TiS$_2$, 2D slab; HSE; electron affinity: 5.5 eV
Co4NiSi10 [I4/mmm]; GGA-PBEsol; lattice constant a: 3.761 Å; lattice constant c: 26.62 Å; density: 5.073 g/cm³; mean distance to the nearest neighbour: 2.293 Å; shortest distance from Co to its first shell of neighbours: 2.278 Å; longest distance from Co to its first shell of neighbours: 2.316 Å
GeBiSb3Se7 [P3m1]; LDA; volume: 25 Å³/atom
InI3, sheet; HSE06@PBE; ionization potential: 7.0 eV